With DFT (PBEsol), we obtain for LiBa$_2$AuAs$_2$ (P$\bar{6}$m2) an elastic constant C33 of 69.11 GPa, an elastic constant C44 of 29.79 GPa, a Poisson's ratio (Hill average) of 0.236, a longitudinal speed of sound in a polycrystal of 3.728 km/s, a transverse speed of sound in a polycrystal of 2.191 km/s and an elastic Debye temperature of 243.0 K.
With r2SCAN+D3(BJ), we obtain for NbW$_2$S$_3$Se$_3$ (P3m1) a density of states within about 0.2 eV of the Fermi level of 0.301 states/eV per atom.
With r2SCAN meta-GGA, we obtain for Cd2Mg2SeTe3 (P3m1) a density of 4.674 g/cm³, a mean distance to the nearest neighbour of 2.747 Å, a lattice constant a of 4.519 Å, a lattice constant c of 14.77 Å and a mean distance from the Mg site to its 4 nearest neighbours of 2.746 Å.
Calculations on La$_3$RhZn$_3$Sn$_2$ (P$\bar{6}$2m) with r2SCAN meta-GGA yield a density of 7.290 g/cm³, a mean distance to the nearest neighbour of 2.773 Å, a lattice constant a of 7.247 Å, a lattice constant c of 4.774 Å and a mean distance from the Zn site to its 6 nearest neighbours of 2.820 Å.